{"compound": "isolated system of one neutral antimony atom and one neutral xenon atom", "system": "most stable electronic state found, E = 0 for the dissociated atoms", "method": "scalar-relativistic ωB97M-V", "remark": "not checked against measurements", "interaction energy (0.35 Å apart) [eV]": 9900.0, "interaction energy (0.4 Å apart) [eV]": 6949.2, "interaction energy (0.45 Å apart) [eV]": 5008.6, "interaction energy (0.5 Å apart) [eV]": 3702.8, "interaction energy (0.6 Å apart) [eV]": 2080.2, "interaction energy (0.7 Å apart) [eV]": 1240.1}
{"compound": "non-crystalline HfO2 with 6.7 surface OH groups per square nanometer", "system": "tetrakis(dimethylamido)hafnium adsorbed on a full inhibitor layer of acetylacetone (enol) (bound by Hacac + OH* → C5H7O2* + H2O; 3.3 per nm²), less one molecule per cell,, lateral cell area 1.19 nm², under 10 Pa of gas", "method": "transition-state theory on rev-vdW-DF2//r2SCAN+rVV10", "remark": "not checked against measurements; one patch of a glass that a learned potential made; with estimated vibrations", "log10 of the equilibrium fractional coverage by the intact molecule, ignoring reactions (250 °C)": -10.1}
{"compound": "a-La2O3 on a-HfO2", "system": "O atom (bonded to 3 Hf at 2.05 to 2.10 Å; 1.5 Å into the amorphous HfO2 from the interface) in a stack", "method": "HSE06 ΔSCF", "remark": "atoms' shifts narrowly missed their lab check; one small model of the interface; includes this model's interface dipole", "core-level O 1s binding-energy shift (relative to the mean line inside the amorphous La2O3) [eV]": 1.30}
{"compound": "diamond cubic Si", "space_group": "Fd-3m", "system": "interstitial Ge, net spin 0 μB at charge +2 and 1 μB at charge +1", "method": "DFT-HSE06", "remark": "one charge is never the lowest (negative U)", "transition level above valence band (+2/+1) [eV]": 0.81, "transition level below conduction band (+2/+1) [eV]": 0.33}
{"compound": "amorphous Al2O3 with 7.2 OH per nm²", "system": "reaction O-H* + Ru(EtCp)2 → O-Ru(EtCp)* + EtCpH (Ru(EtCp)2 = bis(ethylcyclopentadienyl)ruthenium) at a full inhibitor layer of ethanol (bound by EtOH + OH* → C2H5O* + H2O; 5.4 per nm²), less one molecule per cell,, 1.11 nm² cell, gas at 10 Pa", "method": "transition-state theory on HSE06-D3(BJ)//r2SCAN+rVV10", "remark": "not checked against measurements; no saddle was found; one patch of a glass that a learned potential made; the products lie above the transition state; the slab has a lower form; with estimated vibrations", "log10 of the net rate per site in s⁻¹, ignoring competing reactions (150 °C)": -24.2, "log10 of the net rate per site in s⁻¹, ignoring competing reactions (250 °C)": -20.0, "log10 of the net rate per site in s⁻¹, ignoring competing reactions (350 °C)": -17.2}
{"compound": "Mo(111) slab with an Al(CH3) adsorbate layer", "system": "slab cell with a surface area of 1.2 nm²", "method": "optB88-vdW//rev-vdW-DF2", "remark": "not checked against measurements", "mean formation energy per adsorbate (10.0 per nm², against Al(s), CH4(g) and H2(g)) [eV]": -0.75, "mean formation energy per adsorbate (10.8 per nm², against Al(s), CH4(g) and H2(g)) [eV]": -0.62}
{"compound": "gaseous c-Si5H10", "system": "name: cyclopentasilane", "method": "PBE0-D3(BJ)//ωB97X-D3(BJ)", "remark": "not checked against measurements", "anion vertical detachment energy [eV]": 0.68}
{"compound": "a-In-Ga-Zn-O (In:Ga:Zn = 2:1:2) containing an O_i defect", "system": "at a site where it rests at charge 0 as a peroxide ion, with O bonded to Ga at 1.98 Å, In at 2.24 Å, and O bonded to Zn at 1.95 Å, Zn at 1.99 Å, Fermi level at the conduction band minimum, against ½O2", "method": "HSE06 (relaxed in HSE06)", "remark": "a learned potential made the glass; not checked against measurements, and a related check on crystals missed; one site in one model; a lower form of another sort isn't counted", "formation energy (charge -1) [eV]": 0.61}
{"compound": "gaseous Ir(Me-amd)(CO)2", "system": "name: dicarbonyl(N,N'-dimethylacetamidinato)iridium", "method": "ωB97X-D3(BJ)", "Ir-N distance (center to ligand) [Å]": 2.086, "Ir-C distance (center to ligand) [Å]": 1.855, "C-Ir-C angle [degrees]": 91, "smallest C-Ir-N angle [degrees]": 103, "largest C-Ir-N angle [degrees]": 166, "N-Ir-N angle [degrees]": 63}
{"compound": "gaseous Pd(OH)2⁺", "system": "quartet, cation of: dihydroxopalladium", "method": "r2SCAN-D4//ωB97X-D3(BJ)", "remark": "the doublet is spin-contaminated, so the true gap may differ much", "electronic energy of the doublet relative to the quartet [eV]": 0.26}
{"compound": "isolated system of one neutral arsenic atom and one neutral zirconium atom", "system": "most stable electronic state found, E = 0 for the dissociated atoms", "method": "scalar-relativistic LDA", "remark": "not checked against measurements", "interaction energy (1.3 Å apart) [eV]": 41.78, "interaction energy (1.4 Å apart) [eV]": 26.64, "interaction energy (1.5 Å apart) [eV]": 15.91, "interaction energy (1.6 Å apart) [eV]": 8.527, "interaction energy (1.8 Å apart) [eV]": -0.096, "interaction energy (2 Å apart) [eV]": -3.813}
{"compound": "MgO with the sodium chloride structure", "system": "(111) film clamped to the lattice of VN, space group R-3m, pseudocubic axes a ≤ b ≤ c", "method": "r2SCAN+rVV10", "remark": "this method missed its lab check; r2SCAN+rVV10 missed a lab check of how strain shifts anatase's soft mode", "soft-mode frequency along a [cm-1]": 447, "soft-mode frequency along b [cm-1]": 447, "soft-mode frequency along c [cm-1]": 447, "soft-mode share of the ionic permittivity along a": 0.67, "soft-mode share of the ionic permittivity along b": 0.67, "soft-mode share of the ionic permittivity along c": 0.67}
{"compound": "rhombohedral indium gallium zinc oxide", "space_group": "R3m, #160", "system": "platinum substituting for zinc, ordered approximant, 1e20 defects/cc, each with charge +2 and 2 unpaired e⁻, excl. free-carrier scattering, directional avg.", "method": "HSE06 (partly with r2SCAN force constants) + T-matrix and Boltzmann transport", "remark": "the same calculation in r2SCAN missed its lab check on dopants that give free carriers; the defect's scattering is probably a little low; leaves out scattering by the defect's spin or reorientation; the real, disordered material conducts heat much less well", "lattice thermal conductivity at 300 K (with only the defect's force-constant change) [W/(m K)]": 17.8}
{"compound": "monoclinic (P21/c) Hf0.5Zr0.5O2 with Ce on 6.25% of the cation sites", "system": "clamped to the polar phase's (111) plane at 0% biaxial strain, in its own lowest orientation, one quasi-random Hf15Zr15Ce2O64 cell", "method": "DFT-r2SCAN", "remark": "not checked against measurements; the monoclinic phase is strongly distorted", "energy relative to the polar Pca21 film [meV per formula unit]": 25.4}
{"compound": "Rh3 cluster on freestanding monolayer MoS2 with one in 16 top S atoms missing", "system": "lowest-energy geometry found, no chemical reaction with the support", "method": "r2SCAN+rVV10", "remark": "this method missed its lab check", "energy per atom relative to the bulk metal [eV]": 1.51, "binding energy per atom against free atoms (positive if bound) [eV]": 4.27}
{"compound": "gas-phase reaction SnMe3Ph → SnMe3 + Ph", "method": "PBE0-D3(BJ)", "remark": "not checked against measurements", "bond dissociation enthalpy at 298 K [kJ/mol]": 321.1, "reaction entropy at 298 K and 1 bar [J/(mol K)]": 170}